DFT results

Formula & System & Theory & Remark & Result \\
\hline
N$_{2}$H$_{4}$* decomposition to 2 NH$_{2}$* on the (111) surface of iridium already carrying 1.9 cyclopentadienyl (Cp) groups per square nanometer & slab area 1.61 × 10⁻¹⁴ cm² per cell & r2SCAN+rVV10//rev-vdW-DF2 & the same calculation in rev-vdW-DF2 missed its lab check on clean surfaces' barriers; the layer rearranges into a lower form than its reference; the layer has a lower arrangement that the search missed & reverse barrier referenced to the products adsorbed separately 1.46 eV \\
the reaction Si3H8* → SiH3SiH2* + SiH3* on Ni/Si-terminated NiSi(111) precovered with 0.6 iPr-dad per nm² & 1.54 nm² cell, iPr-dad: 1,4-diisopropyl-1,4-diazabutadiene & rev-vdW-DF2 & this method missed its lab check on clean surfaces' barriers; a lower path, on which other bonds change too, may exist & reverse barrier referenced to the products adsorbed separately 1.96 eV; TS energy vs. gas-phase reactant -0.16 eV \\
SiH$_{2}$Cl–H bond-breaking step SiH$_{3}$Cl* → SiH$_{2}$Cl* + H* on Si-terminated TaSi$_{2}$(10$\bar{1}$2) with 7.9 CH$_{3}$ nm⁻² preadsorbed & slab area 1.53 × 10⁻¹⁴ cm² per cell & r2SCAN+rVV10//rev-vdW-DF2 & the same calculation in rev-vdW-DF2 missed its lab check on clean surfaces' barriers; the surface itself rearranges; the layer has a lower arrangement that the search missed & reverse barrier referenced to the products adsorbed separately 1.26 eV \\
the reaction SiH3CH3* → CH3* + SiH3* on Si-terminated NbSi2(10-12) precovered with 5.2 I per nm² & 1.53 nm² cell & optB88-vdW//rev-vdW-DF2 & the same calculation in rev-vdW-DF2 missed its lab check on clean surfaces' barriers; the layer rearranges into a higher form than its reference, and a lower one may exist; an adsorbed state may be short-lived; the surface itself rearranges; a lower path, on which other bonds change too, may exist & reverse barrier referenced to the products adsorbed separately 2.76 eV \\